{"formula": "scheelite SrWO4", "sg": "I41/a", "case": "Cu substituting for W, 1 in 8", "xc": "r2SCAN+rVV10", "total spin magnetic moment of the cell [Bohr magnetons]": 5, "largest atomic spin magnetic moment [Bohr magnetons]": 0.981}
{"formula": "CsGdS2", "sg": "P63/mmc", "case": "P substituting for S, 1 in 16", "xc": "PBEsol", "total spin magnetic moment of the cell [Bohr magnetons]": 55, "largest atomic spin magnetic moment [Bohr magnetons]": 6.928}
{"formula": "hawleyite (cadmium sulfide)", "case": "C(S) defect, 1 of 16 replaced", "xc": "r2SCAN", "total spin magnetic moment of the cell [Bohr magnetons]": 1.998}
{"formula": "yttrium scandium titanium oxide YScTi2O7", "sg": "No. 5", "case": "N(O) defect (site 3 of 4), 7.14% N doping", "xc": "r2SCAN", "total spin magnetic moment of the cell [Bohr magnetons]": 1, "largest atomic spin magnetic moment [Bohr magnetons]": 0.563}
{"formula": "Zn3SSeTe", "sg": "No. 5", "case": "In(Zn) defect (next to 2 S and 2 Se), 1 of 15 replaced", "xc": "PBEsol", "remark": "doubtful: it relaxed to a cell whose proportions differ from the given one's by over 8%", "total spin magnetic moment of the cell [Bohr magnetons]": 0.740, "largest atomic spin magnetic moment [Bohr magnetons]": 0.170}
{"formula": "Nb2MoSi2", "sg": "P4/mbm", "case": "Cr substituting for Mo, 1 in 6", "xc": "AM05", "remark": "doubtful", "total spin magnetic moment of the cell [Bohr magnetons]": 1.472}
{"formula": "Bi2Sb2S3Se3", "case": "Si(Sb) defect (6-fold site) in a sheet, 1 of 12 replaced", "xc": "HSE06", "remark": "doubtful", "total spin magnetic moment of the cell [Bohr magnetons]": 1}
{"formula": "PuO2", "sg": "Fm-3m", "case": "neutral Li interstitial, 24-atom cell", "xc": "r2SCAN", "total spin magnetic moment of the cell [Bohr magnetons]": 33, "largest atomic spin magnetic moment [Bohr magnetons]": 4.323}
{"formula": "indium gallium aluminum phosphide In4GaAlP6", "sg": "No. 156", "case": "neutral Vac(P) defect (site 2 of 6), 48 atoms per supercell", "xc": "DD-RSH-CAM", "remark": "doubtful", "total spin magnetic moment of the cell [Bohr magnetons]": 0.500, "largest atomic spin magnetic moment [Bohr magnetons]": 0.058}
{"formula": "CdPb2SeTe2", "sg": "No. 164", "case": "As(Te) defect, 1 of 8 replaced", "xc": "PBEsol", "remark": "doubtful", "total spin magnetic moment of the cell [Bohr magnetons]": 0.259, "largest atomic spin magnetic moment [Bohr magnetons]": 0.037}
{"formula": "lithium gold nitride Li7AuN2", "sg": "No. 65", "case": "Si(N) defect, 1 of 12 replaced", "xc": "mBEEF", "remark": "doubtful: the moment doesn't fit the electron count, so bands are partly filled on this k-mesh", "total spin magnetic moment of the cell [Bohr magnetons]": 0.638, "largest atomic spin magnetic moment [Bohr magnetons]": 0.047}
{"formula": "indium gallium aluminum phosphide InGa3Al3P7", "sg": "No. 160", "case": "neutral Vac(Al) defect (site 2 of 3), 42 atoms per supercell", "xc": "r2SCAN", "total spin magnetic moment of the cell [Bohr magnetons]": 2.981, "largest atomic spin magnetic moment [Bohr magnetons]": 0.418}
{"formula": "MnTlSbI6", "sg": "No. 149", "case": "neutral Li(i) defect, 27 atoms per supercell", "xc": "r2SCAN", "total spin magnetic moment of the cell [Bohr magnetons]": 14, "largest atomic spin magnetic moment [Bohr magnetons]": 4.623}
{"formula": "MnCu2TeO6", "sg": "R3", "case": "neutral Mn-on-Te antisite, 40-atom cell", "xc": "LDA", "remark": "doubtful", "total spin magnetic moment of the cell [Bohr magnetons]": 7.005, "largest atomic spin magnetic moment [Bohr magnetons]": 2.519}
{"formula": "intermetallic MoRu5Co", "sg": "No. 156", "case": "Cu(Ru) defect (site 4 of 10), 3.33% Cu doping", "xc": "PBEsol", "remark": "doubtful", "total spin magnetic moment of the cell [Bohr magnetons]": 3.628}
{"formula": "intermetallic WIrCo2", "sg": "No. 40", "xc": "r2SCAN+rVV10", "total spin magnetic moment of the cell [Bohr magnetons]": 13.78, "largest atomic spin magnetic moment [Bohr magnetons]": 1.138}
{"formula": "In2Al3P3As2", "sg": "Cm", "case": "Sn substituting for P (next to 4 Al), 11.1% Sn", "xc": "LDA", "remark": "doubtful", "total spin magnetic moment of the cell [Bohr magnetons]": 0.378, "largest atomic spin magnetic moment [Bohr magnetons]": 0.112}
{"formula": "InBa3Se4Cl", "sg": "No. 140", "case": "neutral Vac(In) defect, 36 atoms per supercell", "xc": "BLYP", "total spin magnetic moment of the cell [Bohr magnetons]": 1, "largest atomic spin magnetic moment [Bohr magnetons]": 0.422}
{"formula": "lutetium fluoride", "sg": "No. 221", "case": "Hf(Lu) defect, 1 of 8 replaced", "xc": "r2SCAN+D3(BJ)-ATM", "remark": "doubtful: the moment doesn't fit the electron count, so bands are partly filled on this k-mesh", "total spin magnetic moment of the cell [Bohr magnetons]": 0.859, "largest atomic spin magnetic moment [Bohr magnetons]": 0.338}
{"formula": "cesium cadmium phosphide CsCd4P3", "sg": "No. 123", "case": "Ge(P) defect (4-fold site), 1 of 12 replaced", "xc": "r2SCAN", "remark": "doubtful", "total spin magnetic moment of the cell [Bohr magnetons]": 0.407, "largest atomic spin magnetic moment [Bohr magnetons]": 0.096}
{"formula": "potassium cadmium bismuth chloride KCdBiCl6", "sg": "No. 149", "case": "neutral Cl(i) defect, 27 atoms per supercell", "xc": "r2SCAN", "total spin magnetic moment of the cell [Bohr magnetons]": 1, "largest atomic spin magnetic moment [Bohr magnetons]": 0.481}
{"formula": "HMnNiO3", "sg": "No. 36", "case": "neutral Vac(Mn) defect, 24 atoms per supercell", "xc": "PBEsol", "total spin magnetic moment of the cell [Bohr magnetons]": 3, "largest atomic spin magnetic moment [Bohr magnetons]": 2.430}
{"formula": "β-B3Si", "case": "Cr(B) defect (site 2 of 4), 1 of 24 replaced", "xc": "GAM", "total spin magnetic moment of the cell [Bohr magnetons]": 3, "largest atomic spin magnetic moment [Bohr magnetons]": 2.807}
{"formula": "intermetallic Sr4HgPb2", "sg": "No. 166", "case": "Sc(Sr) defect (7-fold site), 1 of 16 replaced", "xc": "PBEsol", "remark": "doubtful: the moment doesn't fit the electron count, so bands are partly filled on this k-mesh", "total spin magnetic moment of the cell [Bohr magnetons]": 0.554, "largest atomic spin magnetic moment [Bohr magnetons]": 0.084}